Computed values

We ran PBE0+SOC on NaIn2I3 in Immm (-1.5% biaxial strain in the (010) plane) and found that its calculated VBM–CBM gap is 2.58 eV. When TiRuNiAl in F-43m is calculated with DFT-LDA, the calculated VBM–CBM gap is 0.00 eV. When C40 CrSi2 in P6_222 (uniaxial [11-20] strain of +4.5%, laterally clamped) is calculated with DFT-LDA, the calculated VBM–CBM gap is 0.26 eV. In the lab, unstrained CrSi2 (C40, P6222) shows a band gap of 0.35 eV (thermal gap, resistivity and Hall effect). We ran vdW-DF-cx on AuAg2In in F222 and found that its calculated VBM–CBM gap is 0.00 eV. When Ag2InScO4 in P-3m1 is calculated with HSE06 hybrid DFT, the calculated VBM–CBM gap is 2.18 eV. We ran HSE06 hybrid DFT on MgZnS2 in Pna2_1 (biaxially strained by +0.5% in the (001) plane) and found that its calculated VBM–CBM gap is 3.98 eV. When Ga7P3As4 in R3m is calculated with GAM, the calculated VBM–CBM gap is 1.15 eV. When LaHfNbO6 in P-31c is calculated with DD-RSH-CAM, the calculated VBM–CBM gap is 6.75 eV. When MnCrAl in P4/nmm is calculated with r2SCAN meta-GGA, the calculated VBM–CBM gap is 0.00 eV. When Mg2HgO3 in C2/c is calculated with HSE06 hybrid DFT, the calculated VBM–CBM gap is 0.99 eV. We ran HSEsol on Nowotny–Juza LiCdP and found that its calculated VBM–CBM gap is 1.44 eV. Experimentally, it has a band gap of 1.3 eV (half-Heusler). When Pb4GeTe5 in I4/mmm is calculated with r2SCAN meta-GGA, the calculated VBM–CBM gap is 0.97 eV.